| formula | case | method | remark | result |
|---|---|---|---|---|
| amorphous In-Ga-Zn-O (In:Ga:Zn = 3:1:2) | In atom (bonded to 5 O; to 6 O without the defect; 2.52 Å from the defect) at an O vacancy (charge 0; the missing O was bonded to 2 In and 2 Zn; nearest metals Zn at 1.7 Å, In at 2.0 Å, Zn at 2.3 Å, In at 2.5 Å and In at 3.2 Å) | r2SCAN | such values missed their lab check, which had only other elements; a learned potential made the glass; it may ionize in a larger cell; the sign means little, as η is near 1 | C_Q (e²qQ/h) of ¹¹⁵In 193 MHz; quadrupolar asymmetry 0.94 |
| amorphous InGaZnO4 (cooled at 270 K/ps) | In atom (bonded to 6 O; 3.38 Å from the defect) at an O vacancy holding two H (charge 0; as two H on metals; the missing O was bonded to 1 In, 1 Ga and 2 Zn; nearest metals Ga at 1.9 Å, Zn at 2.1 Å, Zn at 3.1 Å, In at 3.3 Å and In at 3.4 Å) | r2SCAN | such values missed their lab check, which had only other elements; a learned potential made the glass; includes a lasting rearrangement of the glass | C_Q (e²qQ/h) of ¹¹⁵In 145 MHz; quadrupolar asymmetry 0.83 |
| amorphous In-Ga oxide (In:Ga = 1:5) | In atom (bonded to 6 O at 2.08 to 2.35 Å), defect-free, quenched sample 1 | r²SCAN with semicore states | such values missed their lab check, which had only other elements; a learned potential made the glass | C_Q (e²qQ/h) of ¹¹⁵In 190 MHz |
| amorphous In-Ga-Zn oxide (In:Ga:Zn = 1:1:2) | In atom (bonded to 6 O at 2.10 to 2.28 Å) (the lower in coupling of 2 such), defect-free, quenched sample 6 | HSE06 on r²SCAN geometries | such values missed their lab check, which had only other elements; a learned potential made the glass | C_Q (e²qQ/h) of ¹¹⁵In -123 MHz |
| amorphous In-Ga-Zn-O (In:Ga:Zn = 1:2:1) | In atom (bonded to 5 O at 2.10 to 2.22 Å), defect-free, quenched sample 2 | r²SCAN with semicore states | such values missed their lab check, which had only other elements; a learned potential made the glass | C_Q (e²qQ/h) of ¹¹⁵In -208 MHz |
| amorphous In-Ga-Zn-O (In:Ga:Zn = 2:2:1) | In atom (bonded to 6 O; 3.95 Å from the defect) at interstitial H (charge +1; as a hydroxyl; nearest metals Zn at 2.5 Å, Zn at 2.6 Å, Ga at 2.7 Å, In at 2.7 Å and In at 2.9 Å) | HSE06 on r²SCAN geometries | such values missed their lab check, which had only other elements; a learned potential made the glass | C_Q (e²qQ/h) of ¹¹⁵In 146 MHz |
| amorphous In-Ga-Zn-O (In:Ga:Zn = 4:2:3) | In atom (bonded to 6 O at 2.05 to 2.33 Å), defect-free, quenched sample 2 | HSE06 on r²SCAN geometries | such values missed their lab check, which had only other elements; a learned potential made the glass | C_Q (e²qQ/h) of ¹¹⁵In -243 MHz |
| amorphous indium gallium oxide with an atomic In:Ga ratio of 3:1 | In atom (bonded to 5 O; to 4 O without the defect; 3.12 Å from the defect) at interstitial H (charge +1; as a hydroxyl; nearest metals In at 2.8 Å, Ga at 2.9 Å, In at 2.9 Å, In at 3.1 Å and In at 3.1 Å) | r2SCAN | such values missed their lab check, which had only other elements; a learned potential made the glass; includes a lasting rearrangement of the glass; the sign means little, as η is near 1 | C_Q (e²qQ/h) of ¹¹⁵In -108 MHz; quadrupolar asymmetry 1 |
| amorphous indium zinc oxide with an atomic In:Zn ratio of 5:1 | In atom (bonded to 5 O; 2.84 Å from the defect) at interstitial H (charge -1; as a hydroxyl; nearest metals Zn at 2.5 Å, In at 2.6 Å, In at 2.8 Å, In at 2.9 Å and In at 2.9 Å) | LAK on r²SCAN geometries | such values missed their lab check, which had only other elements; a learned potential made the glass; it may ionize in a larger cell; metals trap two of the electrons, and in HSE06 such forms are almost never as stable as charge +1; includes a lasting rearrangement of the glass; the sign means little, as η is near 1 | C_Q (e²qQ/h) of ¹¹⁵In -326 MHz |
| amorphous In-Ga-Zn-O (In:Ga:Zn = 5:1:6) | In atom (bonded to 5 O; 3.95 Å from the defect) at an O vacancy holding one H (charge +1; as H on metal; the missing O was bonded to 1 In, 1 Ga and 2 Zn; nearest metals Ga at 1.8 Å, Zn at 2.0 Å, In at 2.1 Å, Zn at 2.7 Å and Zn at 3.0 Å) | r2SCAN | such values missed their lab check, which had only other elements; a learned potential made the glass | C_Q (e²qQ/h) of ¹¹⁵In 188 MHz; quadrupolar asymmetry 0.55 |
| amorphous indium zinc oxide with an atomic In:Zn ratio of 1:1 | In atom (bonded to 6 O; 3.89 Å from the defect) at interstitial H (charge -1; as H on metal; nearest metals In at 1.7 Å, In at 1.9 Å, In at 2.7 Å, In at 2.8 Å and In at 3.4 Å) | LAK on r²SCAN geometries | such values missed their lab check, which had only other elements; a learned potential made the glass; usually not the lowest form at this charge; the sign means little, as η is near 1 | C_Q (e²qQ/h) of ¹¹⁵In 256 MHz |
| amorphous In-Ga-Zn-O (In:Ga:Zn = 3:1:1) | In atom (bonded to 7 O; 2.77 Å from the defect) at interstitial H (charge +1; as a hydroxyl; nearest metals In at 2.4 Å, In at 2.8 Å, Zn at 2.8 Å, In at 2.8 Å and In at 2.9 Å) | HSE06 on r²SCAN geometries | such values missed their lab check, which had only other elements; a learned potential made the glass | C_Q (e²qQ/h) of ¹¹⁵In -219 MHz |